r²SCAN gives Ga replacing Si (site 2 of 5) in orthorhombic Si4C (Imm2) (1/40 substitution) a lattice parameter a of 3.466 Å, a cell length b of 17.70 Å, a c of 5.090 Å, an avg. dopant–NN distance (2 neighbors) of 2.046 Å and a relative change in mean atomic volume of 0.146 %. HSE gives rhombohedral YCd2BiO6 (R3) (remark: doubtful) a calculated widest band gap in the vicinity of the Fermi level of 2.580 eV. HSE predicts that a neutral H interstitial in NiCu6Zn (P4/mmm) (32-atom cell) has a density of states within about 0.4 eV of the Fermi energy of 0.244 states/eV per atom. HSE12s predicts that a (110) slab of tetragonal Y4HfN5 (I4/m) (t_film = 5.3 Å) (remark: doubtful: it includes the strain energy of another functional's geometry) has a surface energy σ of 1.88 J/m2.